First-principles data

When LaAuZnAl2 (I-4m2) is calculated with r2SCAN, the density of states at the Fermi level with spin-orbit coupling is 0.36 per eV per atom.

When B3MnMo (Cmcm) is calculated with r2SCAN, the nearest-neighbour B–B distance is 1.76 Å, the nearest-neighbour bond length d(Mn–B) is 2.13 Å and the nearest-neighbour bond length d(Mo–B) is 2.34 Å.

When C2Mn3 (Pnma) is calculated with r2SCAN, the total magnetic moment per atom is 0.00 Bohr magnetons per atom.

When C12H21NO3S (P21) is calculated with r2SCAN+rVV10, the cell volume per atom is 8.6 Å³ per atom.

When La5Ru2Te2 (Cmce) is calculated with r2SCAN+rVV10, the V_zz at the Ru nucleus is -0.93 ×10²¹ V/m², the Ru quadrupolar asymmetry parameter η_Q is 0.79, the unsigned quadrupole coupling constant (QCC) of Ru is 10.3 MHz, the highest nuclear quadrupole resonance frequency of ruthenium is 2.82 MHz, the V_zz at the Te nucleus is 4.17 ×10²¹ V/m² and the Te quadrupolar asymmetry parameter η_Q is 0.10.

When Au3Mg4Pt2 (C2/m) is calculated with r2SCAN, the average Bader volume of Mg is 5.4 Å³, the average Bader volume of Pt is 26.4 Å³ and the average Bader volume of Au is 24.8 Å³.

When AlCoCrFe (F-43m) is calculated with r2SCAN, the λ_dip (reflectance) is 420 nm and the reflectivity at the dip wavelength is 44 %.

When Rb3Pt2O4 (Cmcm) is calculated with r2SCAN, the nearest-neighbour bond length d(Pt–O) is 2.00 Å and the nearest-neighbour bond length d(Rb–O) is 2.79 Å.